Computed values

RPBE run on Nb (Im-3m), vanadium (V, which isn't a vacancy) on Nb's site next to a vacancy of Nb, in the lowest form on its migration path finished: local moment of the impurity atom = 0.0 μ_B, ΔM_tot (defective minus pristine cell) = 0.0 μ_B